## CaRu2GaP (I4mm)
r²SCAN results
unscreened intraband plasma energy: 2.54 eV
lowest unscreened intraband plasma energy over electric-field directions: 1.50 eV
energy of the lowest plasmon mode: 19.14 eV
solar absorptivity of the opaque material: 50 %
visible light transmittance of a 10 nm film: 29 %
energy width ΔE of the hyperbolic window: 0.00 eV

## SrY3 (P-6m2)
r²SCAN results
unscreened intraband plasma energy: 1.75 eV
lowest unscreened intraband plasma energy over electric-field directions: 1.25 eV
energy of the lowest plasmon mode: 10.66 eV
localized surface plasmon resonance quality factor −ε1/ε2 at 633 nm: 0.08
solar absorptivity of the opaque material: 45 %
visible light transmittance of a 10 nm film: 26 %

## Ca4Ag3Ga (Pmm2)
r²SCAN results
unscreened intraband plasma energy: 3.55 eV
lowest unscreened intraband plasma energy over electric-field directions: 3.00 eV
energy of the lowest plasmon mode: 10.34 eV
localized surface plasmon resonance quality factor −ε1/ε2 at 633 nm: 0.95
solar absorptivity of the opaque material: 31 %
visible light transmittance of a 10 nm film: 42 %

## Ca2Au3In6 (P-62m)
r²SCAN results
unscreened intraband plasma energy: 3.97 eV
lowest unscreened intraband plasma energy over electric-field directions: 3.26 eV
energy of the lowest plasmon mode: 10.65 eV
localized surface plasmon resonance quality factor −ε1/ε2 at 633 nm: 0.17
solar absorptivity of the opaque material: 34 %
visible light transmittance of a 10 nm film: 21 %

## cobalt distannide (CoSn2) (C2/m)
r²SCAN results
unscreened intraband plasma energy: 3.83 eV
lowest unscreened intraband plasma energy over electric-field directions: 2.93 eV
energy of the lowest plasmon mode: 14.58 eV
solar absorptivity of the opaque material: 43 %
visible light transmittance of a 10 nm film: 22 %
energy width ΔE of the hyperbolic window: 0.00 eV

## Cu2AgAu (Cm)
r²SCAN results
unscreened intraband plasma energy: 8.13 eV
lowest unscreened intraband plasma energy over electric-field directions: 7.99 eV
localized surface plasmon resonance quality factor −ε1/ε2 at 633 nm: 1.6
solar absorptivity of the opaque material: 20 %
visible light transmittance of a 10 nm film: 43 %
energy width ΔE of the hyperbolic window: 0.00 eV

## CaAu3Ga (Pa-3)
r²SCAN results
unscreened intraband plasma energy: 2.61 eV
energy of the lowest plasmon mode: 11.04 eV
localized surface plasmon resonance quality factor −ε1/ε2 at 633 nm: 0.56
solar absorptivity of the opaque material: 33 %
visible light transmittance of a 10 nm film: 24 %
absorptive part ε2 of the interband dielectric function averaged from 800 to 2500 nm: 53

## MgCu4Bi (F-43m)
r²SCAN results
unscreened intraband plasma energy: 5.34 eV
energy of the lowest plasmon mode: 14.56 eV
localized surface plasmon resonance quality factor −ε1/ε2 at 633 nm: 0.37
solar absorptivity of the opaque material: 34 %
visible light transmittance of a 10 nm film: 19 %
absorptive part ε2 of the interband dielectric function averaged from 800 to 2500 nm: 44

## LaPdAuSi2 (I-4m2)
r²SCAN results
unscreened intraband plasma energy: 5.27 eV
lowest unscreened intraband plasma energy over electric-field directions: 4.85 eV
energy of the lowest plasmon mode: 14.64 eV
solar absorptivity of the opaque material: 45 %
visible light transmittance of a 10 nm film: 31 %
energy width ΔE of the hyperbolic window: 0.00 eV

## Sc6BiSb5 (C2/m)
r²SCAN+rVV10 results
unscreened intraband plasma energy: 2.69 eV
energy of the lowest plasmon mode: 15.62 eV
solar absorptivity of the opaque material: 55 %
visible light transmittance of a 10 nm film: 28 %
energy width ΔE of the hyperbolic window: 0.00 eV
absorptive part ε2 of the interband dielectric function averaged from 800 to 2500 nm: 12

## CaPd2Zn4 (P4_2/mnm)
r²SCAN results
unscreened intraband plasma energy: 6.36 eV
lowest unscreened intraband plasma energy over electric-field directions: 5.74 eV
energy of the lowest plasmon mode: 11.60 eV
localized surface plasmon resonance quality factor −ε1/ε2 at 633 nm: 0.45
solar absorptivity of the opaque material: 33 %
visible light transmittance of a 10 nm film: 32 %

## MgGa4Al (P6/mmm)
r²SCAN results
unscreened intraband plasma energy: 10.27 eV
lowest unscreened intraband plasma energy over electric-field directions: 9.15 eV
energy of the lowest plasmon mode: 14.35 eV
localized surface plasmon resonance quality factor −ε1/ε2 at 633 nm: 3.0
solar absorptivity of the opaque material: 9 %
visible light transmittance of a 10 nm film: 11 %